First-principles data

Ca3Ga2P4 in C2/c, at 600 K; DFT (r2SCAN); κ_lat (a axis) 1.1 W/mK; κ_lat (b axis) 1.2 W/mK; LTC along the c-axis 1.0 W/mK